Computed values

compound; symmetry; case; theory; average distance between the defect H atom and 2 neighboring Hf atoms [Å]; average distance between the defect N atom and 4 neighboring Hf atoms [Å]
orthorhombic HfO2 (hafnia); Pca2_1; N-H pair (N_O–H_i), charge -2, at a 4-fold site of O, C1 symmetry; RPBE at r2SCAN's lattice; 2.004; 2.119